First-principles data

r²SCAN gives NaAmNb4O12 in I4/mmm a Nb–O nearest-neighbor distance of 1.92 angstrom, an Am–O nearest-neighbor distance of 2.61 angstrom and a Na–O nearest-neighbor distance of 2.69 angstrom.
r²SCAN predicts that Ga5NbTi6 in Immm has a Ti–Ga nearest-neighbor distance of 2.64 angstrom and a Ti–Nb nearest-neighbor distance of 2.78 angstrom.
r²SCAN predicts that Ag2Ta2(P2O7)3 in P63/m has a P–O nearest-neighbor distance of 1.47 angstrom, a Ta–O nearest-neighbor distance of 1.96 angstrom and an Ag–O nearest-neighbor distance of 2.42 angstrom.
r²SCAN predicts that N2Np2Se in P-3m1 has a Np–N nearest-neighbor distance of 2.27 angstrom and a Np–Se nearest-neighbor distance of 3.03 angstrom.
r²SCAN predicts that Fe2Mn3 in R-3m has a Mn–Fe nearest-neighbor distance of 2.63 angstrom.
r²SCAN predicts that GeSiTi2V2 in P4mm has a nearest-neighbour spacing d(V–V) of 2.51 angstrom, a V–Si nearest-neighbor distance of 2.53 angstrom, a V–Ge nearest-neighbor distance of 2.58 angstrom and a Ti–Si nearest-neighbor distance of 2.60 angstrom.
r2SCAN+rVV10 gives Br2OSr2 in Ibam a Sr–O nearest-neighbor distance of 2.35 angstrom and a Sr–Br nearest-neighbor distance of 3.12 angstrom.
r²SCAN gives Ir4Sc11Sn9 in Cmmm a Sc–Ir nearest-neighbor distance of 2.65 angstrom, an Ir–Sn nearest-neighbor distance of 2.84 angstrom and a Sc–Sn nearest-neighbor distance of 3.00 angstrom.
r2SCAN+rVV10 predicts that C6H8Cl4N4Pd in P2_1/c has a N–H nearest-neighbor distance of 1.03 angstrom, a C–H nearest-neighbor distance of 1.08 angstrom, a nearest-neighbour spacing d(C–C) of 1.40 angstrom, a H–Cl nearest-neighbor distance of 2.07 angstrom and a Pd–Cl nearest-neighbor distance of 2.32 angstrom.
r²SCAN predicts that CGaTa3 in Cmcm has a Ta–C nearest-neighbor distance of 2.16 angstrom and a Ta–Ga nearest-neighbor distance of 2.64 angstrom.
r²SCAN gives Ag4Ge2La3Sn2 in Immm a nearest-neighbour spacing d(Ge–Ge) of 2.57 angstrom, an Ag–Ge nearest-neighbor distance of 2.65 angstrom, an Ag–Sn nearest-neighbor distance of 2.86 angstrom, a La–Ag nearest-neighbor distance of 3.26 angstrom and a La–Ge nearest-neighbor distance of 3.30 angstrom.
r2SCAN+rVV10 predicts that Br4Fr2Se in I4/mmm has a Se–Br nearest-neighbor distance of 2.62 angstrom and a Fr–Br nearest-neighbor distance of 3.72 angstrom.
r2SCAN+rVV10 predicts that KS4TaTl2 in Pmn2_1 has a Ta–S nearest-neighbor distance of 2.26 angstrom, a Tl–S nearest-neighbor distance of 2.85 angstrom and a K–S nearest-neighbor distance of 3.07 angstrom.
r2SCAN+rVV10 gives Ca2Se4SnSr in P2/m a Ca–Se nearest-neighbor distance of 2.96 angstrom, a Sn–Se nearest-neighbor distance of 3.05 angstrom and a Sr–Se nearest-neighbor distance of 3.07 angstrom.
r2SCAN+rVV10 predicts that C18H18Cl2O in P-1 has a H–O nearest-neighbor distance of 0.97 angstrom, a C–H nearest-neighbor distance of 1.08 angstrom, a nearest-neighbour spacing d(C–C) of 1.39 angstrom, a C–O nearest-neighbor distance of 1.43 angstrom and a C–Cl nearest-neighbor distance of 1.76 angstrom.
r2SCAN+U+rVV10 gives CaCl9K3Mn2 in P-3m1 a Mn–Cl nearest-neighbor distance of 2.49 angstrom, a Ca–Cl nearest-neighbor distance of 2.65 angstrom and a K–Cl nearest-neighbor distance of 3.50 angstrom.